First-principles data

When CuTiO3 (P-1) (start: r²SCAN) is calculated with G₀W₀@r2SCAN, the fundamental gap from single-shot GW on top of r²SCAN is 2.51 eV, the smallest same-spin direct gap from G0W0 on top of r²SCAN is 2.65 eV, the spin splitting of the conduction band edge (r2SCAN+G0W0) is 0.00 eV and the valence band edge spin splitting (G0W0 on r2SCAN) is 0.00 eV.